First-principles data

compound & case & theory & remark & result \\
\hline
BuOH adsorbed on amorphous SiO2 with 4.1 Si-CH3 per nm² & adsorbed without dissociation, 0.69/nm² & r2SCAN+rVV10 & one small patch, and a learned potential made the glass & shortest nonbonded distance from adsorbate O to surface H 2.38 Å \\
HCN_ads → CN_ads + H_ads on silicon-terminated NiSi$_2$(111) & - & RPBE//rev-vdW-DF2 & - & activation barrier from the adsorbed reactant 0.78 eV; energy of the transition state relative to the gas-phase reactant 0.45 eV \\
otherwise clean AlN(11-20) & reaction OH* → O* + H* (decomposition of an adsorbed fragment; the group's H moves to a surface N atom that is three or more bonds from its site, and its O atom bonds to a surface Al atom that is two bonds from its site) at two bonded surface atoms (Al-OH and N-H), cell area 1.07 nm² & transition-state theory on rev-vdW-DF2//r2SCAN+rVV10 & r2SCAN+rVV10 missed its lab check on barriers & log10 of the rate constant of crossing the barrier in s⁻¹ (1100 °C) 7.9; log10 of the rate constant of crossing the barrier in s⁻¹ (1350 °C) 8.6; log10 of the rate constant of crossing the barrier in s⁻¹ (1600 °C) 9.1 \\
Si0.5Ge0.5(100)-(2×1), with one H on each dimer atom & reaction Si-H* + MoO2Cl2 → Si-MoO2Cl* + HCl (ligand exchange on a hydrogen-ended surface), 1.22 nm² cell & r2SCAN+rVV10 & one random arrangement of the alloy & H-Cl distance at the transition state (a bond that the reaction forms) 1.53 Å; Mo-Si distance at the transition state (a bond that the reaction forms) 2.68 Å; Si-H distance at the transition state (a bond that the reaction breaks) 1.89 Å; Mo-Cl distance at the transition state (a bond that the reaction breaks) 2.64 Å; lower bound on the transition state's imaginary frequency 493 cm-1 \\